## V$_{3}$As$_{2}$ (P4/m), (110) biaxial strain, ε = -4.5%
GGA-PBEsol results
magnetic moment per atom: 0.10 μB per atom